Simulation summary

Task: estimate the HISS result for In4GaAlSb6 [Pmm2] (remark: doubtful).
Answer: density of states within about 0.4 eV of the Fermi level 0.398 states/eV per atom

Q: What does TM give for a neutral vacant silver site (site 1 of 2) in MgAg6Bi [P-6m2] (simulation box of 24 atoms)?
A: The density of states within about 0.4 eV of the Fermi level is 0.347 states/eV per atom.